Calculated properties

- Ba2IrNbO6 [Fm-3m]: evGW0 calculated bandgap energy 2.91 eV
- SrAu4Cd2 [I4/mmm]: isotropic Eliashberg theory in PBEsol isotropic Eliashberg Tc 0.0 K
- HfSb2S5 [C2/m]: r2SCAN+rVV10 effective mass of electrons 0.70 mₑ
- FeSeS [Pmn2_1]: r2SCAN meta-GGA E_form -0.39 eV/atom
- GaSnO(BO3) [Pbcn]: HSE06 hybrid DFT calculated lowest direct bandgap 2.49 eV
- ThRh2Ge2 [I4/mmm]: isotropic Eliashberg theory in PBEsol isotropic Eliashberg Tc 0.2 K
- LaN2 [C2/c]: linear response in PBEsol electron-phonon coupling parameter λel-ph 0.43
- RbCuS [Pnma]: r2SCAN+rVV10 Vzz(Cu) -9.47 10²¹ V/m², Cu quadrupolar asymmetry parameter ηQ 0.04, quadrupole resonance frequency ν_NQR of ⁶³Cu 25.18 MHz, CQ(⁶³Cu) 50.36 MHz
- HgNb2O6 [C2/m]: r2SCAN meta-GGA (remark: with a line 90% as strong at 292 cm⁻¹) frequency of the most intense Raman mode in the 120–400 cm⁻¹ range 258 cm⁻¹
- KBaPt6Ge2 [I4mm]: r2SCAN meta-GGA E_form -0.56 eV/atom
- Sc2AsTe [P6_3/mmc]: r2SCAN meta-GGA total magnetic moment per atom 0.00 μB/atom
- MgMoTe2Br2 [P3m1]: rev-vdW-DF2 total magnetic moment per atom 0.00 μB/atom